First-principles data

formula; symmetry; system; method; remark; result
rhombohedral bismuth(III) selenide; R-3m; -; r2SCAN + SOC; The undoped crystal's own electrons and holes change the coefficient by 10 μV/K or more up to 10¹⁸ per cm³ at 300 K, up to 10¹⁹ at 600 K and up to 10²⁰ at 900 K, and the second set's often at heavier doping and lower temperature too. Those values, of which some even have their sign reversed, hang on the gap, and on giving electrons and holes the same relaxation time. r2SCAN usually makes a gap too narrow. HSE06 gives these bands a gap of 0.09 eV; "electrical conductivity per relaxation time σ/τ of the undoped material at room temperature 0.18 ×10¹⁸ per Ω m s; electrical conductivity per relaxation time σ/τ of the undoped material at 600 K 0.99 ×10¹⁸ per Ω m s; electrical conductivity per relaxation time σ/τ of the undoped material at 900 K 2.7 ×10¹⁸ per Ω m s"
beta-K2Hg3Ge2S8; -; at 300 K; r2SCAN+rVV10; -; "a-axis lattice thermal conductivity 0.94 W/(m K); phonon thermal conductivity along b 0.64 W/(m K); phonon thermal conductivity parallel to c 0.87 W/(m K)"
LiNdP4O12 (lithium neodymium tetraphosphate); C2/c; at 300 K; r²SCAN; -; "cutoff frequency for 50% of the phonon heat transport in 100 nm grains 62 cm-1; cutoff frequency for 90% of the phonon heat transport in 100 nm grains 268 cm-1"
Ag2Mn(BO3)2; R-3; at 600 K; r2SCAN+U; -; "phonon frequency below which 50% of the heat is carried 70 cm-1; phonon frequency below which 90% of the heat is carried 417 cm-1"
Ca4CeN4; C2/m; at 600 K; r²SCAN; -; "lattice thermal conductivity 2.3 W/(m K); isotopically pure lattice thermal conductivity 2.3 W/(m K); κ_lat (grain size 100 nm) 1.9 W/(m K); lattice component of thermal diffusivity 1.0 mm²/s; isochoric volumetric heat capacity 2.24 MJ/(m³ K); anharmonic phonon linewidth as a percentage of phonon frequency (weighted by heat capacity) 7.3"
chromium tin selenide CrSnSe3; P21/m; -; r2SCAN+rVV10; -; "square root of the per-axis mean-square displacement (MSD) of Cr at 298 K 0.088 angstrom; square root of the per-axis mean-square displacement (MSD) of Sn at 298 K 0.108 angstrom; square root of the per-axis mean-square displacement (MSD) of Se at 298 K 0.098 angstrom"
barium aluminum arsenide Ba3AlAs3; Cmce; at 300 K; r2SCAN+rVV10; -; "cutoff frequency for 50% of the phonon heat transport in 100 nm grains 32 cm-1; cutoff frequency for 90% of the phonon heat transport in 100 nm grains 84 cm-1"
Zr-In compound ZrIn3; I4/mmm; -; r²SCAN; -; "root-mean-square displacement of zirconium along the c axis at 298 K 0.072 angstrom; 298 K rms displacement ⟨u_⊥c²⟩^(1/2) of zirconium atoms 0.076 angstrom; root-mean-square displacement of indium along the c axis at 298 K 0.099 angstrom; 298 K rms displacement ⟨u_⊥c²⟩^(1/2) of indium atoms 0.089 angstrom"